{"formula": "Ti3SiO", "sg": "Cmcm, no. 63", "case": "(110) surface plane, 11.9 Å film", "xc": "BEEF-vdW", "density of electronic states g(E) within roughly 0.2 eV on either side of the Fermi level [states/eV per atom]": 0.678}